| formula | space group | functional | bulk modulus [GPa] |
|---|---|---|---|
| Ag₂CdGeSe₃Te | Cm | PET-OMat-S (machine-learned potential) | 43 |
| CsNa2Sb | Fm-3m | PET-OMat-S (machine-learned potential) | 17 |
| InSnO3 | P-31m | rVV10 | 78 |
| Ba₂SrMg₂As₄ | C2/m | PET-OMat-S (machine-learned potential) | 39 |